Simulation summary

At the r²SCAN-D4//ωB97X-D3(BJ) level, the gas-phase dissociative ionization e⁻ + Zr(SiH3)(OMe)3 → Zr(OMe)3⁺ + SiH3 + 2 e⁻ (remark: not checked against measurements) shows a thermochemical threshold energy at 0 K of 8.35 eV.
At the PBE0-D3(BJ)//ωB97X-D3(BJ) level, the gas-phase ion-pair formation e⁻ + Fe(CO)2(NO)2 → Fe(CO)(NO)2⁻ + CO⁺ + e⁻ (remark: not checked against measurements) shows a thermochemical threshold energy at 0 K of 13.60 eV.
At the B2GP-PLYP-D3(BJ)//ωB97X-D3(BJ) level, the gas-phase dissociative ionization e⁻ + AlH3(NH3) → AlH2(NH3) + H⁺ + 2 e⁻ (remark: not checked against measurements) shows a thermochemical threshold energy at 0 K of 17.25 eV.
According to B2GP-PLYP-D3(BJ)//ωB97X-D3(BJ), the gas-phase ion-pair formation e⁻ + C6H6 → Ph⁺ + H⁻ + e⁻ (parent molecule: benzene) (remark: not checked against measurements) has a thermochemical threshold energy at 0 K of 12.43 eV.
At the B2GP-PLYP-D3(BJ)//ωB97X-D3(BJ) level, the gas-phase dissociative ionization e⁻ + ZrEt → Zr⁺ + C2H5 + 2 e⁻ (remark: not checked against measurements; a ground state's spin is unsure; an atom's spin-orbit lowering may be too small) shows a thermochemical threshold energy at 0 K of 8.82 eV.
According to PBE0-D3(BJ)//ωB97X-D3(BJ), the electron-induced loss of a singly charged hydrogen cation from gas-phase GaH2(NH3) leaving neutral GaH(NH3) and 2 free electrons (remark: not checked against measurements) has a thermochemical threshold energy at 0 K of 15.60 eV.
According to B2GP-PLYP-D3(BJ)//ωB97X-D3(BJ), the gas-phase dissociative electron attachment e⁻ + AlMe2Ph → AlMePh⁻ + CH3 (remark: not checked against measurements) has a thermochemical threshold energy at 0 K of 2.45 eV.
At the PBE0-D3(BJ)//ωB97X-D3(BJ) level, H atom loss on electron ionization of gaseous RhH2Cl leaving a rearranged RhHCl⁺ cation and 2 free electrons (remark: not checked against measurements; a species has a lower, rearranged form) shows a thermochemical threshold energy at 0 K of 10.62 eV.
At the CCSD(T)//ωB97X-D3(BJ) level, H atom loss on electron ionization of gaseous PH2(CF3) leaving a rearranged PH(CF3)⁺ cation and 2 free electrons (remark: not checked against measurements) shows a thermochemical threshold energy at 0 K of 11.90 eV.
At the B2GP-PLYP-D3(BJ)//ωB97X-D3(BJ) level, the gas-phase dissociative electron attachment e⁻ + Ni(vtms)(CO)2 → Ni(CO)2⁻ + SiMe3(vinyl) (vtms: vinyltrimethylsilane) (remark: not checked against measurements; the double hybrid and the other functionals disagree; spin-contaminated) shows a thermochemical threshold energy at 0 K of 3.05 eV.
At the r²SCAN-D4//ωB97X-D3(BJ) level, the gas-phase dissociative ionization e⁻ + TeH(SiH3) → TeH⁺ + SiH3 + 2 e⁻ (remark: not checked against measurements) shows a thermochemical threshold energy at 0 K of 11.58 eV.
At the CCSD(T)//ωB97X-D3(BJ) level, dissociative electron capture by GeH to give Ge + H⁻ in the gas phase (remark: not checked against measurements; an atom's spin-orbit lowering may be too small) shows a thermochemical threshold energy at 0 K of 2.07 eV.
According to r²SCAN-D4//ωB97X-D3(BJ), the gas-phase dissociative electron attachment e⁻ + TiMe2 → TiMe⁻ + CH3 (remark: not checked against measurements) has a thermochemical threshold energy at 0 K of 2.00 eV.
At the CCSD(T)//ωB97X-D3(BJ) level, the gas-phase dissociative ionization e⁻ + SbEt2 → SbEt + C2H5⁺ + 2 e⁻ (remark: not checked against measurements) shows a thermochemical threshold energy at 0 K of 10.17 eV.
According to PBE0-D3(BJ)//ωB97X-D3(BJ), the gas-phase dissociative electron attachment e⁻ + GaMe(CF3) → Ga(CF3)⁻ + CH3 (remark: not checked against measurements) has a thermochemical threshold energy at 0 K of 0.71 eV.
At the r²SCAN-D4//ωB97X-D3(BJ) level, the gas-phase dissociative electron attachment e⁻ + Rh(Me-amd)(CO)2 → Rh(Me-amd)(CO)⁻ + CO (Me-amd: N,N'-dimethylacetamidinato) (remark: not checked against measurements) shows a thermochemical threshold energy at 0 K of 1.25 eV.
At the ωB97M-V//ωB97X-D3(BJ) level, the electron-impact fragmentation of Si(O)H gas into the cation SiO⁺ and the atomic anion H⁻ (remark: not checked against measurements) shows a thermochemical threshold energy at 0 K of 11.55 eV.
At the CCSD(T)//ωB97X-D3(BJ) level, the gas-phase dissociative electron attachment e⁻ + AlCl3(NCMe) → AlCl2(NCMe) + Cl⁻ (NCMe: acetonitrile) (remark: not checked against measurements) shows a thermochemical threshold energy at 0 K of 1.82 eV.
At the ωB97M-V//ωB97X-D3(BJ) level, the NbH⁻ + O dissociation channel of electron attachment to an isolated Nb(O)H molecule (remark: not checked against measurements; a ground state's spin is unsure) shows a thermochemical threshold energy at 0 K of 6.77 eV.
At the PBE0-D3(BJ)//ωB97X-D3(BJ) level, ion-pair production in the gas phase (e + Te(CF3)2 → CF3⁺ + Te(CF3)⁻ + e) (remark: not checked against measurements) shows a thermochemical threshold energy at 0 K of 8.61 eV.
According to ωB97M-V//ωB97X-D3(BJ), the gas-phase dissociative electron attachment e⁻ + SiMe2(NCO) → SiMe2⁻ + NCO (remark: not checked against measurements) has a thermochemical threshold energy at 0 K of 3.62 eV.
According to ωB97M-V//ωB97X-D3(BJ), the gas-phase ion-pair formation e⁻ + TeMeBr → TeBr⁻ + CH3⁺ + e⁻ (remark: not checked against measurements) has a thermochemical threshold energy at 0 K of 9.59 eV.
At the r²SCAN-D4//ωB97X-D3(BJ) level, the gas-phase dissociative electron attachment e⁻ + ZnMe(OPh) → Zn(OPh) + CH3⁻ (remark: not checked against measurements) shows a thermochemical threshold energy at 0 K of 3.16 eV.
At the B2GP-PLYP-D3(BJ)//ωB97X-D3(BJ) level, the gas-phase dissociative electron attachment e⁻ + AlPhCl2 → AlPhCl + Cl⁻ (remark: not checked against measurements) shows a thermochemical threshold energy at 0 K of 1.57 eV.